First-principles data

Within LDA, PdIn2 in Fm-3m is found to have a lowest zone-center optical phonon frequency (negative if imaginary) of 135.1 1/cm.
Within r²SCAN, Zn5STe4 in I-4 is found to have an a of 9.430 Å, a c lattice constant of 5.964 Å, a density of 5.443 g/cm^3 and an average distance from each atom to its closest neighbor of 2.498 Å.
BaAu3Si in R3m was studied in LDA, where its density of states N(E) averaged over approximately E_F ± 0.2 eV equals 0.315 states/eV per atom.
Rb2GeF4Br2 in I4/mmm was studied in HSE06, where its theoretical band gap equals 5.4 eV.
Ga6N2P2BiSb in P1 was studied in HSE06, where its density of states N(E) averaged over approximately E_F ± 0.4 eV equals 0.098 states/eV per atom, its highest Γ-point phonon frequency of the simulation cell equals 589.4 1/cm and its Ga3NPSb–Ga3NPBi mixing energy (Cm endmembers as reference) equals 2.801 meV atom⁻¹.
Li3MoO3F3 in R3 was studied in r²SCAN, where its mean atomic volume equals 10 Å³/atom.
La2YScO6 in P-6m2 was studied in MACE-MPA-0 (machine-learned potential), where its mean atomic volume equals 20 Å³/atom.
AlHf2Ti in P4/mmm was studied in PBEsol, where its ΔE_f equals -0.2 eV per atom.
Rb2LaYTe4 in P2/m was studied in PBEsol, where its m_h* (harmonic average over directions) equals 0.403 m₀, its G_H equals 16.15 GPa, its Young's modulus (Voigt–Reuss–Hill average) equals 40.70 GPa, its VRH Poisson's ratio equals 0.260, its polycrystalline longitudinal elastic wave velocity v_l equals 3.157 km/s and its S-wave velocity of the polycrystalline material equals 1.798 km/s.
InAl3N2As2 in P3m1 was studied in SOGGA, where its ΔE_f equals -0.3 eV per atom.
Within PBEsol, TaNiSi in F-43m (+1% (001) biaxial strain) (remark: without LO-TO splitting) is found to have a top zone-centre optical mode of 315 1/cm.
Ba2AuSi in R3m was studied in r²SCAN, where its basal-plane resistivity due to electron-phonon scattering at room temperature equals 40.98 μΩ cm, its phonon-limited electrical resistivity ρ_c at room temperature equals 147.4 μΩ cm, its electron-phonon coupling parameter equals 0.346 and its electron mean free path λ (300 K) equals 7.293 nm.
Within PBEsol, Ca3GaN in Pm-3m (remark: doubtful: two programs disagree under PBEsol) is found to have an electron-phonon coupling parameter of 0.364.
SrBr2 in P4_2/mnm was studied in r²SCAN (remark: without LO-TO splitting), where its top zone-centre optical mode equals 146 1/cm.
Within SevenNet-l3i5 (machine-learned potential), Ta2Fe in P-3m1 (under an applied pressure of 2.5 GPa) is found to have a mean atomic volume of 15 Å³/atom.
TaPd2Ni in P4/mmm was studied in LDA (VWN), where its net magnetization equals 0.0 μ_B/atom.
AgCuHgGeSe4 in I-4 was studied in PET-MAD-S 1.6+D3(BJ) (machine-learned potential), where its C44 equals 21.74 GPa, its VRH Poisson's ratio equals 0.371, its polycrystalline longitudinal elastic wave velocity v_l equals 3.454 km/s, its S-wave velocity of the polycrystalline material equals 1.566 km/s and its θ_D from the mean sound velocity equals 181.2 K.
Hg2InAlI4 in P1 was studied in r²SCAN, where its lowest zone-center optical phonon frequency (negative if imaginary) equals 11.59 1/cm.
Within optB88-vdW, Hf4In in Immm is found to have a density of states N(E) averaged over approximately E_F ± 0.4 eV of 1.055 states/eV per atom.
Within HSE06, Na2Ag2Br3I in P4/mmm is found to have a highest Γ-point phonon frequency of the simulation cell of 185.4 1/cm and a m_h* (harmonic average over directions) of 0.467 m₀.
Within GW (G₀W₀@r2SCAN), GaVO4 in Fd-3m is found to have a theoretical band gap of 5.0 eV.
Within PET-OMat-S (machine-learned potential), Li3ScBi2 in P-3m1 (fixed Li3TbBi2 cell) is found to have a lowest zone-center optical phonon frequency (negative if imaginary) of 58.83 1/cm.
Within rVV10, Cu2SnCl6 in R3 (under biaxial strain of +3% in the (0001) plane, other dimensions fixed) (remark: without LO-TO splitting) is found to have a top zone-centre optical mode of 255 1/cm.
Within HSE06, Na2S3 in Fdd2 is found to have a ΔE_f of -0.7 eV per atom. Experimentally, Na2S3 (phase not stated) has a formation enthalpy of -103.4 kcal/mol (298 K).